r2SCAN gives lakargiite (CaZrO3) a density of 4.62 g/cm³, an energy above competing phases of -20 meV/atom and a cohesive energy of 6.85 eV/atom. Experiment gives it a density of 4.621 g/cm³ (perovskite type, X-ray cell volume).
HSE06 predicts that CaTiSiO5 [C2/c] has a calculated least direct gap of 4.78 eV.
r2SCAN gives YIn2O2 [P-3m1] a volume of 20.1 Å³/atom.
r2SCAN gives YSc4O6 [Cmcm] a volume of 11.5 Å³/atom.
PBEsol predicts that CsPt5SnTe2 [Cmmm] has a formation energy of -0.42 eV/atom.
r2SCAN gives NaSr3SiS3 [P-42m] a formation energy of -1.82 eV/atom.
r²SCAN+rVV10 gives Nb3Se8Br4 [P-1] a volume of 26.5 Å³/atom.
r2SCAN predicts that the (11-21) surface of Ta4PtZn2 [P6/mmm] has a work function of 4.04 eV.
G0W0 with spin-orbit coupling gives ZnInF3 [Pm-3m] a calculated band gap of 4.93 eV.
r2SCAN predicts that NaSc5N5 [P4/mmm] has a density of 3.72 g/cm³, an energy above competing phases of 136 meV/atom, a cohesive energy of 5.94 eV/atom and a states at Fermi level of 0.13 per eV per atom.
HSE06 predicts that CsOsO4 [Pbcn] has a calculated least direct gap of 1.90 eV.
r2SCAN gives Nb4W5 [Im-3m] a mean surface energy of the equilibrium shape of 2.92 J/m², a flatness of the equilibrium shape of 1, an elongation of the equilibrium shape of 1, a sphericity of the equilibrium shape of 0.94 and a formation energy of a 5 nm particle of 0.347 eV per atom.
r2SCAN predicts that K2MgB4N4H20 [I41/a] has a shear modulus of 6 GPa and a Young's modulus of 15 GPa.
r2SCAN predicts that the (20-1) surface of Hf15OsO32 [P1] (remark: may be polar) has a surface energy of 1.60 J/m2.
the study of doping limits (r²SCAN+rVV10, against HSE06's band edges) predicts that Sn3WTe3Se2 [Pc] has a n-type doping limit below the conduction-band bottom of -0.11 eV.
r2SCAN predicts that CuMg30GaV16O72 [P3] has a holes' least distance to the next band, among the states near their edge of 0.00 eV and a distance from the holes' edge to the other spin's of 0.00 eV.